NaMo3Se3 (P63/m), (0001) surface, 6.8 Å film by vdW-DF-cx (remark: doubtful: it includes the strain energy of another functional's geometry) -> surface energy 1.2 J m⁻²